Calculated properties

## La5Si2As2 in Cmce, orthorhombic
r2SCAN+rVV10 results
E_f: -1.2 eV/atom

## NaCd2AlO4 in I-42m, tetragonal
r²SCAN results
in-plane electron effective mass m*_ab: 0.31 m0
m_e* along c: 0.30 m0